Simulation summary

Calculations on Al on Hf's site next to interstitial H in HfO2 [Pca21] (charge -1, spin 1/2, about C1 symmetry, nucleus: Hf with 7 O at 2.04 to 2.26 Å, 3.22 Å from the atom with the most spin) with r²SCAN on HSE06 geometries (remark: hardly checked against measurements for such a metal; this charge is never the stable one; the electron may be partly the host's own; the orbital term is left out, and may be large; the isotropic part lacks core polarization) yield an A_iso(¹⁷⁷Hf) of -3.15 MHz and a dipolar ¹⁷⁷Hf hyperfine coupling constant T (A∥ = a_iso + 2T) of 7.08 MHz.